Computed values

Task: estimate the r2SCAN meta-GGA result for the (101̄1) facet of hexagonal MnPd₅ in P6̄2m, no. 189 (outermost layer half a plane of Mn, subsurface Pd).
Answer: work function Φ 4.5 eV